* Mg at the Σ5 (001) twist grain boundary in bcc Mo, one solute atom per 0.99 nm²: r²SCAN (remark: not checked against measurements) free-surface segregation energy from a substitutional site in bulk Mo (negative if bound) (solute at its most stable site on either fracture surface) -2.15 eV
* interfacial In at coincident Mo(001)/TiN(001), one impurity atom per 0.79 nm², near-coincidence match of 8:9 surface cells, in-plane rotation 45°, misfit accommodated by straining TiN -0.7% and -0.7%: r²SCAN (remark: not checked against measurements; an idealized interface, with no sites tried inside the TiN) free-surface segregation energy from a substitutional site in bulk Mo (negative if bound) (solute on the Mo fracture surface) -2.72 eV